First-principles data

| crystal | symmetry | case | functional | remark | Eb(solute–vacancy), with Eb > 0 for attraction [eV] |
|---|---|---|---|---|---|
| NiAl | Pm-3m | Pd diffusing by the vacancy mechanism, replacing aluminum, with an aluminum-site vacancy as its partner | RPBE on r2SCAN geometries | not checked against measurements | 0.29 |